Crystal; Symmetry; Functional; Hyperbolic bandwidth [eV]; Average imaginary part of the interband relative permittivity (800–2500 nm)
tetragonal SrAu4Al8Si; P4mm; r2SCAN meta-GGA; 0.00; 39
tetragonal Ti8Nb; I4/mmm; r2SCAN meta-GGA; 0.00; 33
tetragonal EuMgPb2; P4/mmm; r2SCAN meta-GGA; 0.00; 58
hexagonal MgPdGa; P-6m2; r2SCAN meta-GGA; 0.00; 30
hexagonal Ca2PdAl3; P63/mmc; r2SCAN meta-GGA; 0.00; 34
orthorhombic PtCu5Ga2; Pbam; r2SCAN meta-GGA; 0.00; 46
monoclinic Ca4Mg3Zn2; C2/m; r2SCAN meta-GGA; 0.00; 45
orthorhombic Ta5Nb7; Cmmm; r2SCAN meta-GGA; 0.00; 13
orthorhombic ScNiRuIn; Pmmm; r2SCAN meta-GGA; 0.00; 40
tetragonal Nb2PtAl; P4/mmm; r2SCAN meta-GGA; 0.00; 53
orthorhombic Ca2Ir2ZnAl; Ibam; r2SCAN meta-GGA; 0.00; 36
BaPd4P2; P42/mnm; r2SCAN meta-GGA; 0.00; 31
orthorhombic Ni4IrZn3; Pmma; r2SCAN meta-GGA; 0.00; 65
Ca2Ni4ZnSn3; P-4m2; r2SCAN meta-GGA; 0.00; 30
orthorhombic Nb5Rh6Cu; Immm; r2SCAN meta-GGA; 0.00; 64
La2Zn3In5; Ibam; r2SCAN meta-GGA; 0.00; 39